Calculated properties

We ran r2SCAN+rVV10 on the Nb-W-Zn compound Nb2WZn (space group P4/mmm, no. 123) and found that its volume per atom is 16.3 Å3/atom. We ran HSE06+D3(BJ) on HfPt2S6 (hafnium platinum sulfide) (space group C2/m, no. 12) and found that its volume per atom is 19.4 Å3/atom. We ran MACE-MPA-0 (machine-learned potential) on hexagonal Mn3Ge (uniaxial strain ∥ [0001]: -1.5%) and found that its volume per atom is 11.8 Å3/atom. We ran r2SCANh on Zn4CdSeTe4 (space group R3m, no. 160) and found that its volume per atom is 28.6 Å3/atom.